{"compound": "NiBiF5 (nickel bismuth fluoride)", "space_group": "C2/c", "method": "DFT-HSE06", "remark": "not the ground state", "calculated largest eigenvalue gap in the neighborhood of the Fermi level [eV]": 5.096, "calculated energy of the lowest unoccupied state relative to the highest occupied state [eV]": 5.096, "largest atomic spin magnetic moment [μB]": 1.800}
{"compound": "CoI3 (cobalt iodide)", "space_group": "R-3", "system": "two-dimensional crystal, 1-layer slab", "method": "TM", "E_vac − E_CBM [eV]": 4.5}
{"compound": "RhSb (rhodium antimonide)", "system": "slab cut parallel to the (001) plane, thickness ~10 Å, Bi replacing the outermost Sb atoms", "method": "DFT-HSE06", "average DOS within approximately ±0.2 eV of the Fermi level [states/eV per atom]": 0.274}
{"compound": "LN-type zinc metatitanate", "system": "substitutional Ir on the Zn site, site fraction 1/8", "method": "r2SCAN+D3(BJ)-ATM", "net μ_spin per cell [μB]": 1, "largest atomic spin magnetic moment [μB]": 0.122}
{"compound": "LaRh6Se8 (lanthanum rhodium selenide)", "space_group": "R-3", "method": "optB88-vdW", "average DOS within approximately ±0.4 eV of the Fermi level [states/eV per atom]": 0.483}
{"compound": "intermetallic Y4Ru2Ag", "system": "slab cut parallel to the (0001) plane, slab thickness of about 8 Å, surface indexed in the ordered cell", "method": "optPBE-vdW", "work function Φ [eV]": 2.8}
{"compound": "Zr5TiN6", "space_group": "C2/m", "system": "neutral Ti-on-Zr antisite (site 3 of 3), 36-atom cell, from the pure elements", "method": "DFT-r2SCAN", "formation energy [eV]": 0.3}
{"compound": "Y3RuGa3Ge2 (yttrium ruthenium gallium germanide)", "space_group": "P-62m", "system": "(10-10) facet, 6.0 Å thick film", "method": "MS-PBEl", "work function Φ [eV]": 3.2}
{"compound": "(110)-oriented La2PAs surface", "space_group": "P4/mmm", "system": "6.0 Å thick film", "method": "WC", "remark": "doubtful: it includes the strain energy of another functional's geometry", "surface energy γ [J/m2]": 0.7}
{"compound": "Mg5CuO6", "space_group": "C2/m", "system": "Au substituting for Cu, 1 in 4", "method": "MVS", "largest atomic spin magnetic moment [μB]": 0.663}
{"compound": "intermetallic SrMg4Pd2", "space_group": "P4_2/mnm", "method": "r2SCAN+SOC", "average DOS within approximately ±0.4 eV of the Fermi level [states/eV per atom]": 0.404}
{"compound": "Nb4N5 (niobium nitride)", "space_group": "I4/m", "method": "MS1", "remark": "doubtful: it includes the strain energy of another functional's geometry", "formation energy per atom [eV/atom]": -1.1}
{"compound": "intermetallic Nb2W5", "space_group": "R-3m", "method": "MGGAC", "average DOS within approximately ±0.2 eV of the Fermi level [states/eV per atom]": 0.389}
{"compound": "CdZn3O4 (cadmium zinc oxide)", "space_group": "R-3m", "method": "MACE-MPA-0 (machine-learned potential)", "elastic stiffness constant C44 [GPa]": 51.78, "Poisson's ratio from the Hill-averaged bulk and shear moduli": 0.350}
{"compound": "Rb2MgCdF6 (rubidium magnesium cadmium fluoride)", "space_group": "Fm-3m", "system": "(110) facet, 6.0 Å thick film", "method": "BLYP+D3(BJ)", "ionization potential (IP) [eV]": 6.4}
{"compound": "intermetallic Ca2YAl9", "space_group": "R-3m", "system": "neutral Ca-on-Al antisite (site 2 of 3), 48 atoms per supercell, pure elements as reference", "method": "DFT-PBEsol", "remark": "doubtful", "formation energy [eV]": 0.9}